Calculated properties

Formula & Space group & Case & Functional & in-plane strain for the best simple epitaxial match to the silicon (001) substrate [%] & Lattice mismatch strain on Si(001) (best symmetry-preserving match) [%] & in-plane strain for the best simple symmetry-conserving match to the silicon (001) substrate [%] & Minimum matching area on Si(001) within 2% lattice mismatch [Å²] & Strain energy on Si(001) [meV per atom] \\
\hline
ThRb$_2$Br$_6$ & I4/m, #87 & substrate: Si(001) & r2SCAN+rVV10 & 1.0 & 1.0 & 1.0 & 59 & 0.5 \\